First-principles data

Q: What does rev-vdW-DF2 give for atomic H on tetragonal-phase WSi2(112), Si termination, precovered by 6.4 CH groups per nm² (surface cell area 1.24 nm²) (remark: the surface itself rearranges)?
A: The net Bader charge on the adsorbate is -0.64 e, the work function change on adsorption is 0.13 eV and the highest harmonic wavenumber of the adsorbate is 1965 cm-1.

Q: What does r2SCAN give for an In atom (bonded to 5 O; to 6 O without the defect; 2.72 Å from the defect) at an O vacancy (charge 0; the missing O was bonded to 1 In and 3 Ga; nearest metals Ga at 1.6 Å, Ga at 1.7 Å, Ga at 2.3 Å, In at 2.7 Å and Ga at 3.2 Å) in amorphous In-Ga oxide (In:Ga = 1:2) (remark: such values missed their lab check, which had only other elements; a learned potential made the glass)?
A: The quadrupole coupling C_Q of ¹¹⁵In is 249 MHz and the field-gradient asymmetry η is 0.50.

Task: estimate the r2SCAN ΔSCF result for Hf on Si's site next to P on Si's site in β-Si3N4 in P63/m (charge -1, atom: Hf with 5 N at 2.01 to 2.30 Å, part of the defect) (remark: such values missed their lab check, which had only other elements; the frozen core may make Hf's shifts 10 to 20% too large).
Answer: core-level Hf 4f binding-energy shift (relative to Hf on Si's site at charge 0) -0.12 eV, initial-state part of the Hf 4f shift (relative to Hf on Si's site at charge 0) 0.00 eV and final-state (screening) part of the Hf 4f shift (relative to Hf on Si's site at charge 0) -0.12 eV

Q: What does TASK on r2SCAN geometries give for GaP (space group F-43m) doped with 3.9×10²⁰ cm⁻³ Si occupying 1.56% of the P sublattice (periodically repeated neutral dopants, lattice constants fixed at the undoped r2SCAN values, no SOC) (remark: not checked against measurements)?
A: The Fermi level below the valence band edge (undoped host with as many holes in rigid bands) is 0.145 eV and the density of states at the Fermi level (undoped host with as many holes in rigid bands) is 4e+21 per eV per cm³.

Task: estimate the r2SCAN result for an O atom (bonded to 2 In and 1 Ga; 3.01 Å from the defect) at interstitial H (charge -1; as a hydroxyl; nearest metals In at 2.6 Å, In at 2.7 Å, In at 2.7 Å, In at 2.8 Å and In at 2.9 Å) in amorphous In-Ga-Zn oxide (In:Ga:Zn = 2:3:1) (remark: not checked against measurements; a learned potential made the glass; it may ionize in a larger cell; metals trap two of the electrons, and in HSE06 such forms are almost never as stable as charge +1; includes a lasting rearrangement of the glass; without the cell's charged background, about 0.2 eV higher per unit of positive charge; with the core hole its sign may differ).
Answer: initial-state O 1s binding-energy shift (relative to its element's mean in the defect-free film) -0.14 eV and initial-state O 1s binding-energy shift (relative to the same atom without the defect) 0.01 eV

Q: What does PBEsol give for an ordered alloy with Te on 1 of 16 Ru sites in Ru in P63/mmc (neutral Ru15Te cell of symmetry P-6m2, in tension along [0001], other stresses relaxed)?
A: The true tensile stress (at 12.5% tensile strain) is 35.8 GPa, the true tensile stress (at 13.8% tensile strain) is 35.0 GPa and the true tensile stress (at 15% tensile strain) is 33.9 GPa.

Q: What does transition-state theory on r2SCAN+rVV10 give for the ligand transfer F* + CCl4 → Cl* + CFCl3, which hands Cl to a top Hf atom (originally bonded to 6 F) on (100) HfF4 surface (1.52 nm² surface cell) (remark: this method missed its lab check on barriers; the products lie above the transition state)?
A: The log10 of the rate of crossing the barrier in s⁻¹ (from the gas at 1 Torr, per free site, 150 °C) is 2.5, the log10 of the rate of crossing the barrier in s⁻¹ (from the gas at 1 Torr, per free site, 250 °C) is 2.3, the log10 of the rate of crossing the barrier in s⁻¹ (from the gas at 1 Torr, per free site, 350 °C) is 2.2, the log10 of the rate constant of crossing the barrier in s⁻¹ (from the adsorbed state, 150 °C) is 9.0, the log10 of the rate constant of crossing the barrier in s⁻¹ (from the adsorbed state, 250 °C) is 9.6 and the log10 of the rate constant of crossing the barrier in s⁻¹ (from the adsorbed state, 350 °C) is 10.1.

Task: estimate the harmonic transition-state theory on RPBE//rev-vdW-DF2 result for the elementary reaction MoBr4* → MoBr3* + Br* on Si-terminated MoSi2(112) (tetragonal phase) at a preadsorbed Si coverage of 16.9 nm⁻² (surface cell area 1.24 nm²) (remark: the layer has a lower arrangement that the search missed; the saddle has no imaginary mode on a rigid slab; the surface itself rearranges; counts from the reactant's rearranged layer; may be too fast, as any rise to the separated fragments isn't counted).
Answer: log10 of the reaction probability per collision from the gas (300 °C) 0.0

Q: What does harmonic transition-state theory on RPBE//rev-vdW-DF2 give for the reaction SiCl3F* → SiCl2F* + Cl* on Ni/Si-terminated NiSi(010) (axes b < a < c) (remark: the reactant is unbound in this method, so this means little)?
A: The log10 of the forward rate constant in s⁻¹ (200 °C) is 2.6, the log10 of the forward rate constant in s⁻¹ (300 °C) is 4.3 and the log10 of the forward rate constant in s⁻¹ (400 °C) is 5.5.

Task: estimate the PBEsol result for the solute Ag on the (111) surface of Al in Fm-3m (unreconstructed, with the B step (close-packed, with a triangular microfacet), on the vicinal (332) surface with terraces 13.1 Å wide, one Ag per 8.5 Å of step) (remark: the same calculation in r2SCAN+rVV10 missed its lab check; sensitive to the k-mesh).
Answer: binding energy to the step (from its best terrace site to its best step site, positive if it gathers at steps) 0.25 eV, change in the step energy per length (on moving the Ag from the terrace to the step) -29 meV/Å, log10 of the ratio of its best step site's occupancy to its best terrace site's (dilute Boltzmann estimate at 25 °C) 4.2, log10 of the ratio of its best step site's occupancy to its best terrace site's (dilute Boltzmann estimate at 200 °C) 2.6 and log10 of the ratio of its best step site's occupancy to its best terrace site's (dilute Boltzmann estimate at 400 °C) 1.9

Q: What does r2SCAN on HSE06 geometries give for the nitrogen-beryllium pair (NC–BeSi) in 4H-SiC in P6_3mc (4H polytype, charge 0, spin 1/2, on the hexagonal site of C and the hexagonal site of Si, about Cs symmetry, nucleus: Be with 2 C at 1.81 to 1.82 Å and 1 N at 1.89 Å, part of the defect, 2.22 Å from the atom with the most spin)?
A: The isotropic ⁹Be hyperfine coupling a is 4.54 MHz, the axial ⁹Be hyperfine coupling b (A∥ = a + 2b) is -1.50 MHz and the net spin on the atom (in its Voronoi cell) is 0.056 electrons.

Q: What does ωB97M-V/SMD//B3LYP-D4 give for Ta–O bond cleavage in TaO(OH)2-OTaO(OH)2 (Ta2O5 cluster model) by two HF molecules in aqueous solution (with 3 extra waters treated explicitly, 1 mol L⁻¹ preassembled etchant, metal first coordinates the incoming group) (remark: this method missed its lab check; includes the metal's uptake of water; the metal may hold too few waters; forms with a further bridge, which can be much lower, were left out)?
A: The electronic energy of the first transition state relative to the separated reactants (Ta-F forms and H transfer) is -155.0 kJ/mol, the electronic energy of the second transition state relative to the separated reactants (Ta-F forms and H transfer) is -167.0 kJ/mol and the electronic energy of the second intermediate relative to the separated reactants (with the bond whole and a new group other than water on the metal) is -251.6 kJ/mol.

Task: estimate the r2SCAN result for an O atom (bonded to 1 In, 1 Ga and 1 Zn; 2.98 Å from the defect) at interstitial H (charge -1; as H on metal; nearest metals Ga at 1.6 Å, Zn at 1.8 Å, Ga at 2.8 Å, Ga at 2.9 Å and In at 3.1 Å) in amorphous phase of In-Ga-Zn-O with 1:4:1 cation stoichiometry (remark: not checked against measurements; a learned potential made the glass; usually not the lowest form at this charge; includes a lasting rearrangement of the glass; without the cell's charged background, about 0.2 eV higher per unit of positive charge; with the core hole its sign may differ).
Answer: initial-state O 1s binding-energy shift (relative to its element's mean in the defect-free film) 0.08 eV and initial-state O 1s binding-energy shift (relative to the same atom without the defect) -0.08 eV

Task: estimate the r2SCAN result for substitutional calcium (CaRe) in Re in P6_3/mmc (remark: not checked against measurements; may not be converged with the cell's size).
Answer: solution energy (against bulk Ca) 4.09 eV

Task: estimate the optB86b-vdW on r2SCAN geometries result for dissolved Mo in Ru2Al3 in I4/mmm (rich limits set by the pure elements or spontaneous vacancies, ignoring other compounds) (remark: the same calculation in r2SCAN missed its lab check; this route is in doubt).
Answer: equilibrium activation energy of diffusion by Ru vacancies, from its most stable site (Ru-rich) 7.02 eV and equilibrium activation energy of diffusion by Ru vacancies, from its most stable site (Al-rich) 3.51 eV

Task: estimate the r2SCAN result for an O atom (bonded to 2 Ga and 1 Zn; 3.82 Å from the defect) at an O vacancy (charge 0; the missing O was bonded to 3 In and 1 Zn; nearest metals In at 1.9 Å, Zn at 1.9 Å, In at 2.1 Å, In at 3.2 Å and Zn at 3.5 Å) in amorphous phase of In-Ga-Zn-O with 3:2:1 cation stoichiometry (remark: such values missed their lab check; a learned potential made the glass; it may ionize in a larger cell).
Answer: quadrupole coupling C_Q of ¹⁷O 5.02 MHz and field-gradient asymmetry η 0.63

Q: What does r2SCAN+rVV10 give for tetragonal SrTiO3(001) (SrO termination), clean at the outset, carrying 2.5 adsorbed HF per nm² (1.21 nm² surface cell)?
A: The mean Bader charge before the modification (surface O bonded to 1 H of the added atoms) is -1.39 e, the mean Bader charge after the modification (surface O bonded to 1 H of the added atoms) is -1.40 e, the mean length of the intact back bonds to Sr, Ti before the modification (surface O bonded to 1 H of the added atoms) is 2.528 Å and the mean length of the intact back bonds to Sr, Ti after the modification (surface O bonded to 1 H of the added atoms) is 2.601 Å.

Q: What does PBEsol on HSE06 geometries give for substitutional copper (CuGe) in Ge-I (at the measured lattice, charge -2, spin 1/2, about Cs symmetry, nucleus: Ge with 4 Ge at 2.45 Å, 4.09 Å from the atom with the most spin, mean of 3 alike) (remark: probably depends on the cell's size; sensitive to the k-mesh; the isotropic part lacks core polarization)?
A: The isotropic ⁷³Ge hyperfine coupling a is -4.02 MHz and the axial ⁷³Ge hyperfine coupling b (A∥ = a + 2b) is -1.05 MHz.

Task: estimate the RPBE//rev-vdW-DF2 result for RuCl2(CO)(ads) → RuCl(CO)(ads) + Cl(ads) on RuAl(110) with mixed Al/Ru termination.
Answer: activation barrier from the adsorbed reactant 0.13 eV

Q: What does r2SCAN+rVV10 give for a HfS2-supported PtSSe layer (Se-Pt-S bottom to top) under the AbC AbC → AbC BcA sliding transition (stacking sequence read from the bottom up, capital letters denote anions, lattice-matched by strain) (remark: not checked against measurements)?
A: The lattice constant is 3.617 Å, the biaxial strain of the HfS2 layer is -0.29 %, the biaxial strain of the PtSSe (Se-Pt-S from the bottom) layer is 0.28 %, the magnitude of the electrostatic potential step across a lone PtSSe layer on this lattice is 0.737 V, the change in the electrostatic potential step (vacuum above minus below) is 36.9 mV and the switchable 2D polarization (half the magnitude of the change in the vertical dipole per area) is 0.163 pC/m.

Q: What does r2SCAN give for vacancy-assisted iron migration in RhSi in Pnma (Rh-substitutional, in a pair with V_Rh, axes chosen so that c > a > b) (remark: not checked against measurements; an upper bound; activation energies built on it missed their lab check)?
A: The migration barrier (along [010]) is 2.89 eV, the upper bound on the migration barrier (within the (001) plane) is 3.10 eV, the upper bound on the migration barrier (in all three dimensions) is 3.44 eV and the top of the highest hop in which the guest moves (above the lowest guest-vacancy pair) is 2.50 eV.

Q: What does r2SCAN+rVV10 give for the Pt(111) surface at 1/4 monolayer carbon coverage (remark: the program warned about an electronic state; the added element's arrangement is assumed)?
A: The work function is 5.79 eV.

Task: estimate the HSE06 on r2SCAN geometries result for an O atom (bonded to 2 In and 1 Ga; to 2 In, 1 Ga and 1 Zn without the defect; 2.80 Å from the defect) at an O vacancy holding one H (charge +1; as H on metal; the missing O was bonded to 1 Ga and 3 Zn; nearest metals Zn at 2.0 Å, Zn at 2.2 Å, Ga at 2.3 Å, Zn at 2.7 Å and Zn at 3.3 Å) in amorphous In-Ga-Zn oxide (In:Ga:Zn = 2:1:2) (remark: such values missed their lab check; a learned potential made the glass).
Answer: quadrupole coupling C_Q of ¹⁷O 2.49 MHz

Task: estimate the ωB97X-D3(BJ) result for the transition structure for formation of HfBrF3 and BBr2F via gas-phase ligand exchange of HfF4 with BBr3 (on the singlet surface).
Answer: B-F distance (forming bond) 2.15 Å and B-F Mayer bond order (forming bond) 0.20